DFT results

r2SCAN+rVV10 predicts that one CO2 molecule in amorphous SiO2 (at one cell's lowest site, centred 3.09 Å from the nearest atom of the undisturbed glass, closest contact C to O 3.06 Å, at rest) (remark: a learned potential made the glass) has a net molecular charge (Bader) of -0.02 e, a maximum bond length in the molecule of 1.170 Å, a maximum atomic displacement of the glass of 0.08 Å and an E_strain (glass) of 0.01 eV.